DFT results

crystal & space group & case & functional & remark & result \\
\hline
Mg(0001) [P6$_{3}$/mmc]/Ta$_{2}$C(0001) [P$\bar{3}$m1] & - & - & r2SCAN+rVV10 & - & work per unit area to separate the interface into two free surfaces 3.36 J m-2; shortest interfacial contact distance 3.02 Å; ΔΦ (Mg relative to Ta$_{2}$C) -1.17 eV \\
PrBr$_{3}$(10$\bar{1}$1) [P6$_{3}$/m]/CsPbBr$_{3}$(010) [Pnma] heterostructure & - & - & r2SCAN+rVV10 with HSE06 band edges & 4f levels left out & valence-band offset (PrBr$_{3}$ minus CsPbBr$_{3}$) -1.44 eV; conduction-band offset (PrBr$_{3}$ minus CsPbBr$_{3}$) 1.21 eV \\
CaIr$_{2}$P$_{2}$(10$\bar{1}$0) [P3$_{2}$21]/Ag$_{3}$PS$_{4}$(100) [Pmn2$_{1}$] heterostructure & - & - & r2SCAN+rVV10 with HSE06 band edges & - & valence-band offset (CaIr$_{2}$P$_{2}$ minus Ag$_{3}$PS$_{4}$) 1.62 eV; conduction-band offset (CaIr$_{2}$P$_{2}$ minus Ag$_{3}$PS$_{4}$) -0.00221 eV \\
PbTi$_{3}$O$_{7}$ & P2$_{1}$/m & - & r2SCAN & - & E$_{f}$ -2.98 eV/atom \\
Ca2HfGeO6 & P21/c & partner: Al(001) & r2SCAN+rVV10 & - & adhesion energy per unit area on Al(001) calculated with r2SCAN+rVV10 1.54 J m-2 \\
PbTiO$_{3}$(100) [P4mm]/CsPbCl$_{3}$(100) [Pm$\bar{3}$m] heterostructure & - & - & r2SCAN+rVV10 with HSE06 band edges & - & valence-band offset (PbTiO$_{3}$ minus CsPbCl$_{3}$) -1.49 eV; conduction-band offset (PbTiO$_{3}$ minus CsPbCl$_{3}$) -0.189 eV \\
WC on CdSe(000-1) & - & - & r2SCAN with HSE06 band edges & this method failed a lab check: a barrier's change between two contacts on one III–V crystal; this method failed a lab check: a barrier's change between two nitrides or other such compounds on Si or Ge & electron injection barrier 0.485 eV; hole injection barrier 0.930 eV \\
R-3m Sr2NI(10-14) on P63/mmc MoSe2(0001) & - & - & r2SCAN+rVV10 & - & work per unit area to separate the interface into two free surfaces 0.394 J m-2; shortest interfacial contact distance 3.30 Å; interfacial dipole -0.696 eV \\